Ba4PbBi3O12 (barium lead bismuth oxide) (P-1), start: r²SCAN by G0W0 from r²SCAN => quasiparticle weight Z at the Fermi level by G0W0 from r2SCAN 0.663, narrowing of the bands at the Fermi level by G0W0 from r2SCAN -11 %, occupied bandwidth by G0W0 from r2SCAN 13.77 eV
ScPt2Si (scandium platinum silicide) (Pnma) by r²SCAN => logarithmic mean energy of the phonons that couple in r2SCAN 13.3 meV, product of λ and the phonons' mean square energy in r2SCAN 142 meV²
intermetallic Li4Zn3Ga (P-4m2) by phonons alone in r²SCAN, at 300 K => mean free path of electrons at 300 K in r2SCAN, with any correction for spin-orbit coupling 12.8 nm, phonon-limited resistivity at 300 K 8.72 μΩ cm
chromatite (CaCrO4) by HSE06+D3 => net magnetic moment 0.00 μB/atom
orthorhombic SnS (Pnma) by HSE06 => calculated least direct gap 1.48 eV; vs experimental value: smallest direct gap = 1.3 eV (orthorhombic, bulk)
(001)-oriented H-type La2Si2O7 surface by r²SCAN => surface energy 0.79 J/m2
MgTiF6 (magnesium titanium fluoride) (R-3) by the Bethe-Salpeter equation for an X-ray absorption spectrum (on r²SCAN's bands) => cross-section at the first peak of the F K edge by the Bethe-Salpeter equation 0.98 Mb
Y4Zr3O12 (yttrium zirconium oxide) (P-1) by r²SCAN0 => calculated band gap 6.99 eV